{"compound": "Ca2Ga3", "space_group": "Fdd2", "system": "(151) surface", "method": "r2SCAN meta-GGA", "surface energy [J/m²]": 0.9}
{"compound": "(103) LaPt2Al2 surface", "space_group": "P4/nmm, tetragonal", "method": "DFT (PBEsol)", "surface energy [J/m²]": 1.4}
{"compound": "(021) Pb7HfSn8Te16 surface", "space_group": "C2/m, monoclinic", "method": "r²SCAN+rVV10", "surface energy [J/m²]": 0.3}
{"compound": "(001) RbCdBr3 surface", "space_group": "Pnma, orthorhombic", "method": "r²SCAN+rVV10", "surface energy [J/m²]": 0.4}
{"compound": "(010) K2Cu2ZrTe4 surface", "space_group": "Fmm2, orthorhombic", "method": "r²SCAN+rVV10", "surface energy [J/m²]": 0.3}
{"compound": "TiAl3-type Pd3Tl", "space_group": "I4/mmm", "system": "(112) surface", "method": "r2SCAN meta-GGA", "surface energy [J/m²]": 1.1}
{"compound": "(111) Zr4GaP surface", "space_group": "P4/mcc, tetragonal", "method": "r²SCAN+rVV10", "surface energy [J/m²]": 2.1}
{"compound": "(010) AuScW2O8 surface", "space_group": "P2/c, monoclinic", "method": "r2SCAN meta-GGA", "surface energy [J/m²]": 0.3}